Computed values

Compound, Symmetry, Case, Functional, Remark, E_surf [J m⁻²]
Co5Ge2Si3, C2/m, "(100) surface, 17.9 Å film", DFT (r2SCAN), doubtful: it includes the strain energy of another functional's geometry, 0.68
Cd2MgSe3, I-4m2, "(100) surface, 6.4 Å film", PET-OMat-S+D3(BJ) (machine-learned potential), -, 0.54
RbYCdAs2, Cmc21, "(010) surface, 7.5 Å film", PET-OMat-S (machine-learned potential), -, 0.71
orthorhombic CoAuSi₂(010) surface, "Pmc2₁, no. 26", 18.1-Å-thick slab, DFT (PBE), -, 1.35
chalcopyrite CuAlSe₂(110) surface, -, 5.9-Å-thick slab, DFT (PBEsol), -, 0.41
rock-salt ScSb(001) surface, "Fm3̄m, no. 225", 8.8-Å-thick slab, PET-OMAD-S (machine-learned potential), -, 0.64
wurtzite BeO(101̄0) surface, "P6₃mc, no. 186", 4.7-Å-thick slab, DFT-LDA, doubtful: it includes the strain energy of another functional's geometry, 1.45
VTaC2, R-3m, "(10-10) surface, 5.2 Å film", DFT-LDA, -, 3.83